We ran RPBE on a threefold-coordinated N with a dangling bond (bonded to three Ga) near SiO2/GaN interfaces on polar GaN faces (0.8 Å into the GaN from interface 2, the N face, (000-1), of GaN against SiO2, total charge 0, reaction: N• + H2 → N-H + H) (remark: one path at one site in one model; no saddle lies above both ends; not checked against measurements) and found that its saddle-point energy relative to the neutral dangling bond and H2 at infinite separation is 1.09 eV.